DFT results

At the vdW-DF-cx level, Y₅PtS₄ (100) (I4/mmm) (5.9 Å thin film) shows a WF of 2.53 eV.

According to PBEsol, Ta₃Mo (010) (Immm) (6.9 Å thin film) has a WF of 4.83 eV.

According to rVV10, the (110) surface of MgFeIr2 (Fm-3m) (8.5 Å film) has a WF of 4.74 eV.

According to PBEsol, Rh₄Co (112̄0) (R3̄m) (4.0 Å thin film) has a WF of 4.51 eV.

According to HSE03, La₃FeC₃ (100) (Cmcm) (8.6 Å thin film) (remark: doubtful) has a WF of 2.54 eV.

At the PBEsol level, a film with its surfaces parallel to the (101) planes of Ta₅Nb₂ (approx. thickness: 10 Å, orientation: {710} (parent cubic basis), substitution: W for outermost Ta) shows a WF of 3.91 eV.

According to PBEsol, Y₅ScCu₄ (110) (P4/mmm) (9.7 Å thin film) has a WF of 3.15 eV.

According to PBEsol, a neutral Br vacancy (4-fold site) in a sheet of Y2OBr2 (20-atom cell) (remark: doubtful) has a WF of 3.88 eV.

At the HISS level, TaSiP (100) (P4/nmm) (10.2 Å thin film) shows a WF of 4.65 eV.

At the PBEsol level, Tb₂Fe₂CSi₂ (010) (C2/m) (7.8 Å thin film) shows a WF of 3.98 eV.

According to PBEsol, Li₃CeSb₂ (101̄0) (P3̄m1) (7.9 Å thin film) has a WF of 3.43 eV.

According to SOGGA, Sr₂Ag₃In₆ (101̄0) (P6̄2m) (21.9 Å thin film) has a WF of 3.40 eV.

At the r2SCAN level, MgRhCoSi (110) (F4̄3m) (4.1 Å thin film) shows a WF of 4.12 eV.

According to PBEsol, LuAuSi (112̄0) (P6̄m2) (6.4 Å thin film) has a WF of 4.18 eV.

At the HSE12 level, La₂Au₄Ag₃ (001) (Fmmm) (14.5 Å thin film) shows a WF of 3.71 eV.

At the rev-vdW-DF2 level, Sc₃RhIn₃Sn₂ (101̄0) (P6̄2m) (12.7 Å thin film) shows a WF of 3.94 eV.

According to HSE06, Ir₃CuAl₄ (110) (P4/mmm) (10.5 Å thin film) has a WF of 5.11 eV.

At the r2SCAN level, Sc₃AsSe₂ (010) (C2/m) (5.7 Å thin film) shows a WF of 3.47 eV.

At the N12 level, the (100) surface of LaPdAuGe2 (P4/nmm) (4.4 Å film) shows a WF of 3.75 eV.

At the r2SCAN level, Y₅SiSe₅ (010) (C2/m) (8.5 Å thin film) shows a WF of 3.24 eV.

At the r2SCAN level, the (11-20) surface of V4InC2As (P-6m2) (4.5 Å film) shows a WF of 4.46 eV.

At the r2SCAN+SOC level, SrIrIn₂ (001) (Cmcm) (4.0 Å thin film) shows a WF of 3.56 eV.

According to r2SCAN, a film with its surfaces parallel to the (110) planes of HfTi₂Se (slab thickness of about 10 Å, indexed in the ordered cell, Ti atoms nearest the surface replaced with Mn) (remark: doubtful) has a WF of 3.94 eV.

According to HSE06, Mg₃Hf₃Zr (0001) (P6₃/m) (7.4 Å thin film) has a WF of 3.99 eV.

At the HISS+SOC level, a film with its surfaces parallel to the (100) planes of Ba₃AuAg₃ (slab thickness of about 11 Å, indexed in the ordered cell, Ag atoms nearest the surface replaced with Cd) (remark: doubtful: this k-mesh is coarse for a metal) shows a WF of 2.52 eV.

At the HSE06 level, Ca₃Ag₂ (100) (P4/mbm) (4.0 Å thin film) shows a WF of 2.75 eV.

At the PBEsol level, RuPt (112̄0) (P6̄m2) (6.9 Å thin film) shows a WF of 5.10 eV.

At the r2SCAN level, a film with its surfaces parallel to the (100) planes of NbPd (slab thickness of about 9 Å, indexed in the ordered cell, Nb atoms nearest the surface replaced with V) (remark: doubtful) shows a WF of 4.11 eV.

According to HSE06, a film with its surfaces parallel to the (100) planes of CaFeNiAs₂ (approximately 8 Å thick, with Bi on the outermost As sites) (remark: doubtful) has a WF of 4.11 eV.

At the rev-vdW-DF2 level, a neutral Ti vacancy (next to 4 S and 2 Se) in a sheet of ordered Hf₀.₆Ti₀.₄S₀.₈Se₁.₂ (30 atoms per supercell) (remark: doubtful: the cell, or its vacuum, may be too small for this result) shows a WF of 6.24 eV.

According to HISS, a (001) film of CoRh2Te4 (about 12 Å thick (on the ordered crystal's own axes), with S for the outermost Te) (remark: doubtful: this k-mesh is coarse for a metal) has a WF of 5.46 eV.

At the PBEsol level, the (101) surface of Ba3Sr4 (I4/mmm) (4.7 Å film) (remark: doubtful) shows a WF of 2.43 eV.